Cs2SnCl4Br2 in I4/mmm was studied in PBEsol+D3(BJ)-ATM, where its heat of formation equals -1.7 eV/atom.

Within PBE0, As2 In5 P2 Sb1 in #160 is found to have a theoretical band gap of 0.4 eV.

CaInSnH (calcium indium tin hydride) in #156 was studied in HSE06, where its lowest zone-centre optic mode frequency (negative when imaginary) equals 91.49 cm-1.

Within optB88-vdW, NiSnGe (nickel tin germanide) in #216 is found to have a lowest zone-centre optic mode frequency (negative when imaginary) of 141.8 cm-1.